Simulation summary

We ran PBE on trigonal zirconium(II) bromide (ZrBr₂) (space group P-3m1) and found that its atomic volume is 28.7 Å³ per atom.